DFT results

formula  symmetry  case  theory  remark  result  measured
Cu2HgSiS4  Pmn21  Au substituting for Hg, 1 in 4  MS0  doubtful: it includes the strain energy of another functional's geometry  substitution energy 0.8 eV  -
V2Rh3  Immm, #71  (010)-oriented surface, 3.6 Å thick layer  PBEsol  -  theoretical band gap 0.0 eV  -
ScNiSn  P-62m  neutral Sn vacancy, 27-atom cell  EV93  -  density of states within about 0.4 eV of the Fermi level 0.513 states/eV per atom  -
Hf2MoPd  P4/mmm  (110) surface, 4.7 Å film  PBEsol  -  surface energy 2.1 J/m²  -
Cs2RbK2CuSb2  R-3m, #166  -  r2SCAN  -  theoretical widest gap near the Fermi level 1.440 eV; theoretical gap between filled and empty levels 1.440 eV  -
Mn5Si3-type Y5Si3  -  Na-for-Y substitution (15-fold site), 1 of 20 replaced  HSE06  -  density of states within about 0.4 eV of the Fermi level 0.422 states/eV per atom  -
barium monoxide  P63/mmc, #194  (10-10)-oriented surface, 3.9 Å thick layer  PBEsol  -  theoretical band gap 2.0 eV  bulk BaO (rocksalt, Fm-3m): band gap = 4.0 eV
Cu2CdSiTe4  Fmm2, #42  -  HSE06  -  theoretical band gap 1.3 eV  -